DFT results

According to r²SCAN, La2Zn3 (P-3m1) (on the lattice of Sr2Zn3) has a D(E) averaged from about 0.2 eV below to about 0.2 eV above E_F of 0.939 states/eV per atom, a ħω_p (directional average) of 3.040 eV, an ω_p (basal plane) of 3.514 eV, a direction-averaged ρλ of 21.50 10⁻¹⁶ Ω m², a ρ_0λ within the basal plane of 16.74 10⁻¹⁶ Ω m² and a ρ_0 × λ (∥ c) of 49.90 10⁻¹⁶ Ω m².